DFT results

## Si vacancy near the interface between SiO2 and relaxed Si0.25Ge0.75(001), 1.0 Å into the Si0.25Ge0.75 from interface 1, at a site bonded to 1 Ge + 1 O + 2 Si
HISS results
remark: one site in one model; one charge is only metastable; a nearby site is lower; a lower state of another sort isn't counted; includes a wider rearrangement of the stack; its rebonding leaves an atom further out short of a bond; the same calculation in HSE06 missed its lab check
E(+1/0) − EV, with EV of Si0.25Ge0.75: -0.14 eV